Hf3TeSe [I4mm] was studied in r2SCAN+rVV10, where its bulk modulus equals 66 GPa.
ScNb4Ge3 [I4/mcm] was studied in DFT (r2SCAN), where its bulk modulus equals 167 GPa.
Mg2HfTi2CN4 [R3m] was studied in DFT (r2SCAN), where its bulk modulus equals 215 GPa.
Within r2SCAN+rVV10, CsAgZn$_{12}$Al$_{2}$ [#150] is found to have a bulk modulus of 59 GPa.
Pa2ZrN3 [P63/mmc] was studied in DFT (r2SCAN), where its bulk modulus equals 231 GPa.
Y$_{2}$Be$_{2}$SiO$_{7}$ [#4] was studied in DFT (r2SCAN), where its bulk modulus equals 164 GPa.
Within DFT (r2SCAN), V$_{12}$N$_{13}$ [#187] is found to have a bulk modulus of 348 GPa.
VP$_{2}$O$_{6}$ [#15] was studied in r2SCAN+U, where its bulk modulus equals 67 GPa.
Within DFT (r2SCAN), Zr2MoSi2 [P4/mbm] is found to have a bulk modulus of 172 GPa.
Within DFT (r2SCAN), Lu$_{6}$Os$_{6}$Ga$_{16}$Si [#160] is found to have a bulk modulus of 124 GPa.
Within r2SCAN+D4, SiTeSe [#14] is found to have a bulk modulus of 13 GPa.
Mn$_{2}$FeNiGe$_{2}$ [#11] was studied in DFT (r2SCAN), where its bulk modulus equals 119 GPa.
NaBe$_{2}$BO$_{4}$ [#121] was studied in DFT (r2SCAN), where its bulk modulus equals 190 GPa.
YCo$_{2}$Ga [#51] was studied in DFT (r2SCAN), where its bulk modulus equals 99 GPa.
La$_{4}$ZrN$_{5}$ [#79] was studied in DFT (r2SCAN), where its bulk modulus equals 127 GPa.
Within r2SCAN+U, Bi$_{7}$Ni$_{3}$GaSiO$_{24}$ [#13] is found to have a bulk modulus of 162 GPa.
LaHf2N3 [P-3m1] was studied in DFT-PBEsol, where its bulk modulus equals 215 GPa.
Within DFT (r2SCAN), ScTi$_{3}$Sn$_{7}$SbO$_{16}$ [#10] is found to have a bulk modulus of 68 GPa.
CsSc$_{6}$Te$_{6}$Se$_{3}$ [#162] was studied in r2SCAN+rVV10, where its bulk modulus equals 24 GPa.
Within DFT (r2SCAN), RbBaHf$_{6}$N$_{9}$ [#5] is found to have a bulk modulus of 143 GPa.
Within r2SCAN+rVV10, VO2Cl [P4/n] is found to have a bulk modulus of 38 GPa.
Within DFT (r2SCAN), Sr$_{3}$Ca$_{3}$CuNi$_{4}$O$_{15}$ [#1] is found to have a bulk modulus of 112 GPa.
Na$_{2}$Si$_{6}$O$_{13}$ [#15] was studied in DFT (r2SCAN), where its bulk modulus equals 50 GPa.
Ba$_{8}$Zr$_{3}$Ta$_{4}$O$_{24}$ [#139] was studied in DFT (r2SCAN), where its bulk modulus equals 148 GPa.